cubic ordered Si₀.₈₇₅Ge₀.₁₂₅ (P-43m), -2.4% biaxial strain in the (001) plane by PBEsol => average volume per atom 20 A^3/atom
VSeTe, sheet by PBE => mean 2D Young's modulus 64.82 N/m, max. atomic spin moment m_s 0.971 μB
rhombohedral LaZrBr₂ (R3m), +0.5% biaxial strain in the (0001) plane by LDA => ⟨v_F⟩ 1.071 10⁵ m/s, E_strained − E_unstrained 0.425 meV atom⁻¹, mean biaxial stress (tension positive) 0.391 GPa
trigonal ordered Mg₀.₅Zn₀.₅O (P3m1), at 5 GPa by rigid-ion Morse (force field) => average volume per atom 11 A^3/atom
orthorhombic PtNiCu₂Al₄ (Pmm2) by PBE => average volume per atom 13 A^3/atom
monoclinic SrHfTa₂O₈ (Cm), -0.75% biaxial strain in the (001) plane by PBE => computed band gap E_g 3.3 eV
trigonal IrCo₂ (P3m1), -3% biaxial strain in the (0001) plane by PET-OMat-S (machine-learned potential) => E_strained − E_unstrained 33.55 meV atom⁻¹, mean biaxial stress (tension positive) -15.93 GPa
NaCl-type lanthanum monophosphide, +3.6% shear strain between [110] and [001] by PET-OMAD-S (machine-learned potential) => E_strained − E_unstrained 0.898 meV atom⁻¹, shear stress 0.299 GPa